DFT results

Task: estimate the rigid-ion Morse (force field) result for monoclinic SnGeSi$_4$O$_{12}$ (C2).
Answer: isotropic shear modulus μ (Hill approximation) 23.42 GPa, Young's modulus E in the Hill approximation 55.73 GPa, highest zone-center phonon frequency of the computed cell 1039 cm-1, ΔE$_{mix}$ vs. C2 GeSi$_2$O$_6$ and C2 SnSi$_2$O$_6$ 6.653 meV atom⁻¹, Poisson's ratio (Hill) 0.190 and polycrystalline longitudinal sound velocity 4.370 km s⁻¹

Task: estimate the MACE-MPA-0 (machine-learned potential) result for rhombohedral PbSiGe$_2$ (R3m).
Answer: isotropic shear modulus μ (Hill approximation) 19.12 GPa, Young's modulus E in the Hill approximation 50.55 GPa, C11 70.99 GPa, C12 31.55 GPa, C13 33.94 GPa and C33 87.22 GPa